{"compound": "trigonal GaVC2", "space_group": "P3m1, trigonal", "system": "(0001) in-plane biaxial strain of +1.2%", "method": "r2SCAN meta-GGA", "DOS within ~0.2 eV of EF [states/eV per atom]": 0.267}
{"compound": "InSe", "system": "sheet, +2% biaxial strain in its plane", "method": "r2SCAN meta-GGA", "EA [eV]": 3.70}